At the r2SCAN+rVV10 level, Rh2Se3 (space group R-3) shows a formation energy per atom of -0.46 eV per atom.